First-principles data

Compound	Symmetry	Case	Method	Remark	Surface energy σ [J m⁻²]
ordered Ba₀.₅Sr₀.₅Te(1 1 0) surface	P4/mmm	10.2 Å film	MACE-MPA-0 (machine-learned potential)	-	0.3
LaGa₃(1 0 0) surface	C2/m	10.9 Å film	PBEsol+D3(BJ)	doubtful: it includes the strain energy of another functional's geometry	1.4
BaMg₂AgGa(1 0 0) surface	I4mm	7.0 Å film	DFT-HSE06	doubtful: it includes the strain energy of another functional's geometry	0.7
Ba₂Ta₂O₇(1 1 0) surface	C2/m	6.2 Å film	DFT-HSE06	-	0.4
Pd6CuZn2	Fmmm	(100) surface, 8.0 Å film	DFT-HSE06	doubtful: it includes the strain energy of another functional's geometry	1.4
Au₄In(1 0 0) surface	I4/m	6.6 Å film	DFT-HSE06	doubtful: it includes the strain energy of another functional's geometry	0.9
Ca2Pd4InSn	P-3m1	(10-10) surface, 3.9 Å film	SevenNet-l3i5 (machine-learned potential)	-	1.0
ordered Hf₀.₅Zr₀.₅As₀.₅P₀.₅(112̄0) surface	P6̄m2	9.2 Å film	MS1	doubtful: it includes the strain energy of another functional's geometry	1.7